First-principles data

Calculations on randomly distributed Mo_Ni substitutional defects in NiAl (Pm-3m) (c = 11.8/100 per lattice site, or 24% relative to Ni sites only, static ions, directional average) with LDA + Kubo-Greenwood on PBEsol geometries yield a ρ_res of 120 μΩ·cm and a residual electrical resistivity normalized by defect concentration of 10 μΩ cm per % of sites. Calculations on a-W₃₆Si₅₄C₁₀ (static configuration from a melt quench) with LDA + Kubo-Greenwood on PBEsol geometries (remark: the same calculation in r2SCAN missed its lab check on glasses; glasses richer in Si come out far too low; a learned potential made the glass) yield an electrical resistivity in the T → 0 limit of 240 μΩ·cm. With LDA + Kubo-Greenwood on PBEsol geometries, we obtain for nitrogen atoms inserted at random interstitial positions in IrAl (Pm-3m) (concentration of 11.8 per 100 lattice sites, initially placed at the site identified by a DFT search, no lattice vibrations, isotropic average) (remark: not checked against measurements; spin-orbit coupling, which is left out, would probably raise it; the interstitials may not be on their most stable site; another site could change it twofold or more; many interstitials left their starting site; not fully relaxed) a ρ_res of 184 μΩ·cm and a residual electrical resistivity normalized by defect concentration of 16 μΩ cm per % of sites. With PBEsol + Kubo-Greenwood, we obtain for randomly distributed Sn_Si substitutional defects in CoSi₂ (Fm-3m) (c = 12.1/100 per lattice site, or 18% relative to Si sites only, static ions, directional average) (remark: over 15% unsure, as the sampled cells differ) a ρ_res of 24.9 μΩ·cm and a residual electrical resistivity normalized by defect concentration of 2.1 μΩ cm per % of sites. With PBEsol + Kubo-Greenwood, we obtain for randomly distributed Ni_Cu substitutional defects in CuAl₂ (I4/mcm) (c = 6.2/100 per lattice site, or 19% relative to Cu sites only, static ions, directional average) (remark: the extrapolation to zero broadening is over 20% unsure; may be somewhat high, as the method gives the perfect crystal a resistivity too) a ρ_res of 3.8 μΩ·cm and a residual electrical resistivity normalized by defect concentration of 0.61 μΩ cm per % of sites. Calculations on randomly distributed S_Mo substitutional defects in Mo (Im-3m) (defect-to-lattice-site ratio 12.0:100, frozen ions, orientationally averaged) with r2SCAN + Kubo-Greenwood on PBEsol geometries yield a ρ_res of 86.0 μΩ·cm and a residual electrical resistivity normalized by defect concentration of 7.2 μΩ cm per % of sites. With PBEsol + Kubo-Greenwood, we obtain for randomly placed Si atoms on Lu sites in LuSi (Cmcm) (6.2 per 100 lattice sites, or 12% of the Lu sites, atoms at rest, averaged over directions) (remark: many defects may have changed form on relaxing) a ρ_res of 117 μΩ·cm and a residual electrical resistivity normalized by defect concentration of 19 μΩ cm per % of sites. Calculations on a-Ni₅₄Al₃₆O₁₀ (static configuration from a melt quench) with LDA + Kubo-Greenwood on PBEsol geometries (remark: the same calculation in r2SCAN missed its lab check on glasses; its elements have begun to separate, so it may depend on the cell's size; a learned potential made the glass) yield an electrical resistivity in the T → 0 limit of 119 μΩ·cm.